cubic ScNi₄Zn (F4̄3m, cubic) by MACE-MPA-0 (machine-learned potential) -> aggregate compressional wave velocity VP 5.472 km s⁻¹, transverse elastic wave velocity in the polycrystal 2.860 km s⁻¹, ΘD (elastic) 405.7 K
cubic NbCoCu₄ (F4̄3m, cubic), keeping the NbIrCu₄ lattice by hybrid DFT (HSE06) (remark: doubtful) -> aggregate compressional wave velocity VP 5.557 km s⁻¹, transverse elastic wave velocity in the polycrystal 2.998 km s⁻¹, ΘD (elastic) 426.7 K
cubic Ir₇Cd (Fm3̄m, cubic), keeping the Ir₇Ga lattice by DFT (PBEsol) -> aggregate compressional wave velocity VP 5.491 km s⁻¹, transverse elastic wave velocity in the polycrystal 3.003 km s⁻¹, ΘD (elastic) 413.4 K
tetragonal FeIr₃ (I4/mmm, tetragonal) by DFT (r2SCAN) -> aggregate compressional wave velocity VP 5.305 km s⁻¹, transverse elastic wave velocity in the polycrystal 2.970 km s⁻¹, ΘD (elastic) 410.5 K
trigonal Ga₂Al₄P₅As (P3m1, trigonal) by DFT (PBEsol) -> aggregate compressional wave velocity VP 6.770 km s⁻¹, transverse elastic wave velocity in the polycrystal 3.833 km s⁻¹, ΘD (elastic) 461.8 K
cubic Ti₂MoRh (Fm3̄m, cubic) by PET-OMat-S (machine-learned potential) -> aggregate compressional wave velocity VP 5.906 km s⁻¹, transverse elastic wave velocity in the polycrystal 2.989 km s⁻¹, ΘD (elastic) 402.6 K
cubic Sc₂Ti₂O₇ (Fd3̄m, cubic) by CHGNet 0.3.0 (machine-learned potential) -> aggregate compressional wave velocity VP 8.082 km s⁻¹, transverse elastic wave velocity in the polycrystal 4.051 km s⁻¹, ΘD (elastic) 609.7 K
TaMo (Fd-3m) by EAM (force field) -> aggregate compressional wave velocity VP 5.065 km s⁻¹, transverse elastic wave velocity in the polycrystal 2.608 km s⁻¹, ΘD (elastic) 340.7 K
cubic W₃Ir (Pm3̄n, cubic) by MACE-MPA-0 (machine-learned potential) -> aggregate compressional wave velocity VP 5.246 km s⁻¹, transverse elastic wave velocity in the polycrystal 2.394 km s⁻¹, ΘD (elastic) 323.7 K
orthorhombic Ti₆CrCo₅ (Cmmm, orthorhombic) by DFT (r2SCAN) -> aggregate compressional wave velocity VP 6.456 km s⁻¹, transverse elastic wave velocity in the polycrystal 3.603 km s⁻¹, ΘD (elastic) 504.1 K
tetragonal TiFeNi₂ (I4/mmm, tetragonal), keeping the TiFePt₂ lattice by DFT (PBEsol) (remark: doubtful) -> aggregate compressional wave velocity VP 4.547 km s⁻¹, transverse elastic wave velocity in the polycrystal 2.750 km s⁻¹, ΘD (elastic) 375.4 K
rhombohedral CrRh (R3̄m, rhombohedral) by DFT (r2SCAN) (remark: not the ground state; doubtful) -> aggregate compressional wave velocity VP 6.774 km s⁻¹, transverse elastic wave velocity in the polycrystal 3.650 km s⁻¹, ΘD (elastic) 520.6 K